Simulation summary

With r2SCAN, we obtain for Cd3Mg2S3Se2 in Imm2, orthorhombic (+0.5% uniaxial strain along [001]) (remark: doubtful) a directionally averaged hole effective mass (harmonic mean) of 0.539 m_0.
Calculations on Cs4CdZnSn2 in C2/m with optB86b-vdW yield a directionally averaged hole effective mass (harmonic mean) of 0.586 m_0.
With r²SCAN+rVV10, we obtain for As2SSe2 in C2/m, monoclinic (at 0.5 GPa) a directionally averaged hole effective mass (harmonic mean) of 0.439 m_0.
With N12-SX, we obtain for BrCl2Li2Rb in Immm, orthorhombic (+0.8% uniaxial strain along [010]) (remark: doubtful) a directionally averaged hole effective mass (harmonic mean) of 1.516 m_0.